Calculated properties

| crystal | space group | functional | remark | formation energy per atom [eV/atom] |
|---|---|---|---|---|
| HfNbSi₂TaW | Amm2 | PET-MAD-S 1.6 (machine-learned potential) | - | -0.53 |
| B₄InNP₄ | R3m | DFT-HSE06 | - | -0.11 |
| Cl₄CsK₂Rb | P2/m | PET-MAD-S 1.6 (machine-learned potential) | - | -2.24 |
| Pt2CoNiGe2 | P-4m2 | DFT-r2SCAN | - | -0.29 |
| carbon dioxide | R3̄c | DFT-HSE06 | doubtful: it includes the strain energy of another functional's geometry | -1.33 |
| Br₂Cl₂Cs₂F₂Ge | Fmmm | DFT-r2SCAN | - | -1.99 |
| TiWCoAl6 | P2 | PET-OMat-S (machine-learned potential) | - | -0.18 |
| Cr₃Sb₂V₃ | R32 | SevenNet-l3i5 (machine-learned potential) | - | -0.08 |
| AuF₄Pt | C2/m | SevenNet-0 (machine-learned potential) | - | -0.95 |
| CoNbTa | P4/nbm | MACE-MPA-0 (machine-learned potential) | - | -0.22 |
| MnAl2PbO6 | R3 | GAM | not the ground state | -1.61 |
| Y3AgCd2 | P-3m1 | DFT-r2SCAN | - | -0.39 |
| Ru2CoSn | F-43m | DFT-PBEsol | - | 0.29 |
| Ba4PI5 | Immm | PET-OMAD-S (machine-learned potential) | - | -1.73 |
| Co₂Mn | Fd3̄m | PET-OMat-S (machine-learned potential) | - | 0.04 |
| Na2ThF6 | Immm | DFT-r2SCAN | - | -3.81 |